A copper-for-gold substitution in AuPd3Zn4 (space group P4/mmm, no. 123) (on 1 of 4 sublattice sites) was studied in PBEsol, where its density of states within about 0.4 eV of the Fermi level equals 0.267 states/eV per atom.
A neutral hydrogen interstitial in Hf2Ir5Pt (space group Pbam, no. 55) (32-atom simulation cell) was studied in vdW-DF-cx, where its density of states within about 0.4 eV of the Fermi level equals 0.542 states/eV per atom.
ordered In1.5Al0.5NP (space group Pmm2, no. 25) was studied in WC, where its density of states within about 0.4 eV of the Fermi level equals 0.090 states/eV per atom.
Within AM05, Cd4ZnTe5 (space group Cm) is found to have a calculated widest gap near the Fermi level of 0.690 eV and a calculated gap between filled and empty levels of 0.690 eV. Measurements on Cd0.8Zn0.2Te (alloy, F-43m) find an optical gap of 1.57 eV (300 K, transmission cut-on energy, optical transmission).
The (100) face of Bi2O2Se (bismuth oxyselenide) (space group C2/c, no. 15) (8.3-Å-thick slab) was studied in HSE06, where its electron affinity equals 2.5 eV.
A neutral nickel vacancy defect (13-fold site) in Ni5Si2 (space group Cccm, no. 66) (in the silicon-rich limit, using a cell of 28 atoms) was studied in r2SCAN, where its formation energy equals 0.7 eV.
the Pd8SbZn2 (110) surface (space group C2/m, no. 12) (3.9-Å-thick slab) was studied in r²SCAN+SOC (remark: doubtful), where its density of states within about 0.2 eV of the Fermi level equals 0.483 states/eV per atom.
Within HSE06, the NbO6SnTa (010) surface (space group Cm, no. 8) (5.8-Å-thick slab) is found to have a mean distance to the nearest neighbour of 1.873 Å, a distance between the film's outermost nuclei of 5.852 Å and a shortest distance between two atoms of 1.723 Å.
Within r2SCAN, the LaNiO3 (11-20) surface (space group R-3c, no. 167) (8.1-Å-thick slab) is found to have a net magnetic moment of 0.2 μB/atom.
A neutral Al-on-Y antisite (next to 5 Al, 6 Y and 4 Zn) in Y3Zn2Al3 (space group Cmcm) (48-atom cell, from the pure elements) was studied in r²SCAN+D3(BJ)-ATM, where its formation energy equals 1.3 eV.
the Ge3SeTe2 (11-20) surface (space group P3m1, no. 156) (6.1-Å-thick slab) was studied in PBEsol, where its electron affinity equals 4.4 eV.
Within HISS, a neutral native arsenic interstitial in AsS (arsenic monosulfide) (space group P212121, no. 19) (32-atom simulation cell) is found to have a calculated gap between filled and empty levels of 1.349 eV, a net spin moment of the cell of 1 μB and a largest spin moment on one atom of 0.331 μB.